initially bare Nb(110), after adsorbing 4.3 H per nm², reaction 1/2 H2(g) → H(surface), 0.92 nm² cell / RPBE//r²SCAN+rVV10 (remark: r2SCAN+rVV10 missed its lab check) / mean reaction energy (from zero up to this coverage) -0.83 eV / mean reaction energy (from 3.3 per nm² up to this coverage) -0.84 eV
clean (-111) surface of monoclinic ZrO2, ordered monolayer of the thiol C11H25NS (R-SH → RS* + H*, R = 11-aminoundecyl, H* on a surface anion) / BEEF-vdW on rev-vdW-DF2 geometries (remark: this kind of calculation missed its lab check; at one density or more, protons moved, so the layer isn't quite the equation's product) / packing density with the lowest energy per molecule (out of 2.25 and 4.51) 2.25 molecules/nm²
amorphous oxide of Ga and Zn in the atomic ratio 1:5, O atom (bonded to 1 Ga and 3 Zn at 1.85 to 2.33 Å), defect-free, quenched sample 7 / LAK on r²SCAN geometries (remark: such values missed their lab check; a learned potential made the glass) / quadrupole coupling C_Q of ¹⁷O -3.22 MHz
SiH3Cl* → SiH2Cl* + H* on Br-precovered, Si-terminated Mo3Si(110) (7.4 Br/nm²), 1.35 nm² cell / RPBE//rev-vdW-DF2 (remark: the layer rearranges into a higher form than its reference, and a lower one may exist) / reverse activation barrier from the separately adsorbed products 0.55 eV / energy of the transition state relative to the gas-phase reactant 1.96 eV
Ge dangling bond with mixed back-bonding (two Si, one Ge) near SiO2-covered relaxed Si0.5Ge0.5(001), 0.5 Å into the Si0.5Ge0.5 from interface 2, total charge 0, reaction: Ge-H → H in one of that atom's back bonds / r2SCAN meta-GGA (remark: one path at one site in one model; the same calculation in HSE06 missed its lab check) / forward barrier 1.41 eV
an α-In2Se3-type monolayer of Al2SeTe2 (Se-Al-Te-Al-Te from the bottom), the polar form is the one with its fourfold metal below, uniform polarization reversal at fixed lattice, starting with the fourfold metal below and sixfold above, s is the path length over all atoms / r²SCAN+rVV10 (remark: not checked against measurements) / electrostatic potential step at s = 4.93 Å (vacuum above minus below) 1.77 V
TiN(111), with a full layer of NH in the places of the next N, C atom (in C4H10AlO; bonded to H, O and 2 C) of the adsorbed product of the step N-H* + AlMe2(OiPr) → N-AlMe(OiPr)* + CH4, coverage 1.08 per nm² / PBEsol ΔSCF on r²SCAN+rVV10 geometries (remark: not checked against measurements; an idealized termination; the product may have lower forms; the hole is probably overscreened in this small cell) / core-level C 1s binding-energy shift (relative to C bonded to H, O and 2 C in gaseous AlMe2(OiPr), after adding the adsorbate-free surface's work function) -2.01 eV
amorphous As2Se3, one triplet O2 molecule, at one cell's lowest site, centred 2.81 Å from the nearest atom of the undisturbed glass, closest contact O to Se 3.37 Å / PBE0-D3(BJ) on r²SCAN+rVV10 geometries (remark: not checked against measurements; a learned potential made the glass; the search can miss sites where the gas takes an electron or reacts) / solution energy (from the free gas, negative if bound) -0.16 eV